DFT results

With r²SCAN, we obtain for BaAgScSeS<sub>2</sub> in P2<sub>1</sub>/m, monoclinic a cell volume per atom of 24.0 A^3/atom.